Crystal, Symmetry, Method, Remark, Excess enthalpy over a mechanical mixture of P4/n VMoO5 and P4/n VWO5 [meV atom⁻¹]
tetragonal V2MoWO10, P-4, PBEsol, not the ground state; doubtful: it includes the strain energy of another functional's geometry, 0.330